DFT results

| Compound | Case | Functional | Remark | Thermochemical threshold Eth(0 K) [eV] |
|---|---|---|---|---|
| dissociative electron ionisation of an isolated RuH(PF3)2 molecule giving neutral Ru(PF3)2, H⁺ and 2 outgoing electrons | - | PBE0-D3(BJ)//ωB97X-D3(BJ) | not checked against measurements; a ground state's spin is unsure | 16.35 |
| gas-phase ion-pair formation e⁻ + MoCl(NCMe) → MoCl⁻ + MeCN⁺ + e⁻ | NCMe: acetonitrile | PBE0-D3(BJ)//ωB97X-D3(BJ) | not checked against measurements; a ground state's spin is unsure | 12.13 |